Simulation summary

According to r²SCAN, La<sub>4</sub>N<sub>3</sub>F (Cmmm, no. 65) has a total magnetic moment per atom of 0.00 μB/atom.
According to r²SCAN, Th<sub>3</sub>Zr<sub>3</sub>CN<sub>5</sub> (Cm, no. 8) has a total magnetic moment per atom of 0.00 μB/atom.
According to vdW-DF-cx, SrCaN (F-43m, no. 216) has a total magnetic moment per atom of 0.00 μB/atom.
According to r²SCAN+rVV10, NbPt<sub>2</sub> (Immm, no. 71) has a total magnetic moment per atom of 0.00 μB/atom.